First-principles data

Crystal, System, Theory, Remark, "Core-level C 1s binding energy (from the vacuum level of the adsorbate-free surface, calibrated to one measured line) [eV]"
α-cristobalite SiO2(101) surface with 4.9 single silanol groups per nm², "C atom (in C4H11N2, which has no bond to the surface; bonded to 2 N and C) of reacted N,N'-dimethylacetamidine (turned into C4H11N2 (with H from the slab, with no bond to the surface)), 0.61 nm⁻² coverage", PBEsol ΔSCF on r2SCAN+rVV10 geometries, "its lab check passed, but had no case like this; other products may be lower; less sure, as electrons probably drifted into a level that the hole pulls down", 293.65